HSE06 gives the ZrHfN2O (100) surface [I4mm] (4.0 Å slab) a mean distance to the nearest neighbour of 1.976 Å, a distance between the film's outermost nuclei of 2.018 Å and a shortest distance between two atoms of 1.949 Å. r2SCAN gives the (10-10) surface of Ti2TaC2N [P-3m1] (8.0 Å film) a mean distance to the nearest neighbour of 2.039 Å, a distance between the film's outermost nuclei of 6.878 Å and a shortest distance between two atoms of 1.966 Å. r2SCAN predicts that the Ga2Ni5Pt2 (100) surface [C2/m] (10.5 Å slab) has a mean distance to the nearest neighbour of 2.440 Å, a distance between the film's outermost nuclei of 9.749 Å and a shortest distance between two atoms of 2.352 Å. r2SCAN predicts that the Y3GeTe2 (010) surface [C2/m] (19.0 Å slab) has a mean distance to the nearest neighbour of 2.934 Å, a distance between the film's outermost nuclei of 17.34 Å and a shortest distance between two atoms of 2.863 Å. HSE06+D3 predicts that a two-dimensional (2D) nanosheet of Ga2Te5 [Cmc21] (1L) has a mean distance to the nearest neighbour of 2.657 Å, a height between the outermost atoms of 4.028 Å, a lattice constant a of 4.149 Å and a lattice constant b of 16.20 Å. r2SCAN predicts that the AlIrNbLi (110) surface [F-43m] (8.6 Å slab) has a mean distance to the nearest neighbour of 2.567 Å, a distance between the film's outermost nuclei of 8.937 Å and a shortest distance between two atoms of 2.479 Å. r2SCAN predicts that the (11-20) surface of LaPdGaAl [R3m] (6.4 Å film) has a mean distance to the nearest neighbour of 2.663 Å, a distance between the film's outermost nuclei of 4.340 Å and a shortest distance between two atoms of 2.450 Å. r2SCAN predicts that the NiLa5Te2 (100) surface [Pbam] (12.1 Å slab) has a mean distance to the nearest neighbour of 2.978 Å, a distance between the film's outermost nuclei of 11.44 Å and a shortest distance between two atoms of 2.663 Å. HSE06 gives the ordered In0.8Ga0.2P (100) surface [I-4m2] (8.2 Å slab) a mean distance to the nearest neighbour of 2.475 Å, a distance between the film's outermost nuclei of 6.812 Å and a shortest distance between two atoms of 2.340 Å. r2SCAN gives the (10-10) surface of Mg3CuAl3Ge2 [P-62m] (11.6 Å film) a mean distance to the nearest neighbour of 2.606 Å, a distance between the film's outermost nuclei of 10.12 Å and a shortest distance between two atoms of 2.550 Å. PBEsol predicts that a (10-11) film of MgPd6Ga8 (about 12 Å thick (on the ordered crystal's own axes), with Al for the outermost Ga) has a mean distance to the nearest neighbour of 2.491 Å, a height between the outermost atoms of 10.38 Å and a distance from a replaced site to the nearest atom of the rest of the film of 2.439 Å. r2SCAN+D3(BJ) gives a two-dimensional (2D) nanosheet of HgSnSe2 [R3m] (number of layers: 3) a mean distance to the nearest neighbour of 2.673 Å, a height between the outermost atoms of 21.14 Å and a mean spacing of the layers of 8.027 Å. r2SCAN predicts that the RhMo4V5 (101) surface [P4/mmm] (8.9 Å slab) has a mean distance to the nearest neighbour of 2.500 Å, a distance between the film's outermost nuclei of 7.957 Å and a shortest distance between two atoms of 2.358 Å. rVV10 predicts that a two-dimensional (2D) nanosheet of UNa2I6 [R-3] (1L) has a mean distance to the nearest neighbour of 3.087 Å, a height between the outermost atoms of 3.638 Å and a lattice constant a of 7.712 Å. r2SCAN gives the La4SrSe5 (110) surface [I4/mmm] (9.1 Å slab) a mean distance to the nearest neighbour of 2.981 Å, a distance between the film's outermost nuclei of 6.409 Å and a shortest distance between two atoms of 2.869 Å. r2SCAN gives the Zn2AuMg3 (110) surface [P4/mmm] (9.3 Å slab) a mean distance to the nearest neighbour of 2.814 Å, a distance between the film's outermost nuclei of 7.363 Å and a shortest distance between two atoms of 2.801 Å. r2SCAN gives the Fe3W2P (10-10) surface [P63/mmc] (12.3 Å slab) a mean distance to the nearest neighbour of 2.429 Å, a distance between the film's outermost nuclei of 11.20 Å and a shortest distance between two atoms of 2.268 Å. PBEsol gives a thin (10-10)-oriented layer of Hf6Sb2As (around 13 Å in thickness, indices relative to the ordered structure's axes, outermost Hf exchanged for Nb) a mean distance to the nearest neighbour of 2.761 Å, a height between the outermost atoms of 10.98 Å and a distance from a replaced site to the nearest atom of the rest of the film of 2.630 Å. r2SCAN gives the Cr2FeSe4 (010) surface [C2/m] (7.2 Å slab) a mean distance to the nearest neighbour of 2.442 Å, a distance between the film's outermost nuclei of 5.985 Å and a shortest distance between two atoms of 2.398 Å. r2SCAN predicts that the InRhRuTi (110) surface [F-43m] (4.4 Å slab) has a mean distance to the nearest neighbour of 2.451 Å, a distance between the film's outermost nuclei of 3.019 Å and a shortest distance between two atoms of 2.302 Å. PBEsol gives the FeTaB (10-10) surface [P-62m] (15.3 Å slab) a mean distance to the nearest neighbour of 2.226 Å, a distance between the film's outermost nuclei of 14.27 Å and a shortest distance between two atoms of 2.103 Å. r2SCAN gives the Zn2IrSr (11-20) surface [R-3m] (4.3 Å slab) a mean distance to the nearest neighbour of 2.582 Å, a distance between the film's outermost nuclei of 2.702 Å and a shortest distance between two atoms of 2.425 Å. r2SCAN gives the Al4CuCo2 (101) surface [I4/mmm] (11.0 Å slab) a mean distance to the nearest neighbour of 2.495 Å, a distance between the film's outermost nuclei of 10.16 Å and a shortest distance between two atoms of 2.288 Å. HSE06 predicts that the Cd3Mg2Se3Te2 (11-20) surface [R3m] (8.8 Å slab) has a mean distance to the nearest neighbour of 2.621 Å, a distance between the film's outermost nuclei of 7.556 Å and a shortest distance between two atoms of 2.510 Å. r2SCAN+D3(BJ) predicts that a two-dimensional (2D) nanosheet of BiSbS2I2 [Pmn21] (1L) has a mean distance to the nearest neighbour of 2.736 Å, a height between the outermost atoms of 6.973 Å, a lattice constant a of 4.116 Å and a lattice constant b of 10.47 Å. PBEsol gives a thin (101)-oriented layer of Mn2TaTi3 (around 11 Å in thickness, indices relative to the ordered structure's axes, outermost Mn exchanged for Cr) a mean distance to the nearest neighbour of 2.508 Å, a height between the outermost atoms of 10.41 Å and a distance from a replaced site to the nearest atom of the rest of the film of 2.474 Å. r2SCAN predicts that the InCuAgSc (110) surface [F-43m] (6.9 Å slab) has a mean distance to the nearest neighbour of 2.801 Å, a distance between the film's outermost nuclei of 4.945 Å and a shortest distance between two atoms of 2.763 Å. PBEsol predicts that the Ni3Pt2Fe2 (001) surface [I4/mmm] (12.4 Å slab) has a mean distance to the nearest neighbour of 2.532 Å, a distance between the film's outermost nuclei of 10.52 Å and a shortest distance between two atoms of 2.426 Å. r2SCAN predicts that the (10-11) surface of Ru4Ir [R-3m] (6.9 Å film) has a mean distance to the nearest neighbour of 2.573 Å, a distance between the film's outermost nuclei of 6.105 Å and a shortest distance between two atoms of 2.540 Å. PBEsol predicts that a thin (100)-oriented layer of FeCuCa2O3S (approx. thickness 8 Å, Co instead of the outermost Fe) has a mean distance to the nearest neighbour of 2.066 Å, a height between the outermost atoms of 6.226 Å and a distance from a replaced site to the nearest atom of the rest of the film of 1.852 Å. r2SCAN gives the SnIrBaGe (100) surface [P4/nmm] (10.5 Å slab) a mean distance to the nearest neighbour of 2.755 Å, a distance between the film's outermost nuclei of 9.781 Å and a shortest distance between two atoms of 2.394 Å. r2SCAN predicts that the Pd2Sc2Ca (100) surface [P4/mbm] (7.8 Å slab) has a mean distance to the nearest neighbour of 2.698 Å, a distance between the film's outermost nuclei of 5.742 Å and a shortest distance between two atoms of 2.640 Å.